Zn3SiAs2Te2 in #115 by r2SCAN+rVV10 => total magnetic moment per atom 0.00 μB per atom
GdTh2B6C3 in P6/mmm by r2SCAN => total magnetic moment per atom 0.59 μB per atom
ScTiSiP in Cmcm by r2SCAN (remark: the magnetic order is undecided) => total magnetic moment per atom 0.04 μB per atom
Li11Ni4Te3O19 in P1 by r2SCAN+U (remark: the magnetic order is undecided) => total magnetic moment per atom 0.00 μB per atom